Simulation summary

## OH-terminated α-cristobalite SiO2(101) bearing 4.9 single Si–OH groups per square nanometer, O atom (in C3H9O3Si; bonded to 2 O) of the adsorbed product of the step O-SiMe3* + O3 → O-SiMe2(CH2-OOOH)* (earlier: SiMe3(NMe2) binds at O-H and loses NMe2 as HNMe2), at a coverage of 0.61/nm²
r2SCAN ΔSCF on r2SCAN+rVV10 geometries results
remark: its lab check passed, but had no case like this; the product may have lower forms
initial-state contribution to the O 1s core-level shift relative to the substrate peak: 3.06 eV